First-principles data

When cubic BiCl6Cs2Li (space group Fm-3m) (on the lattice of Cs2LiYCl6) is calculated with HSE06@PBE, the computed minimum vertical band gap is 4.922 eV.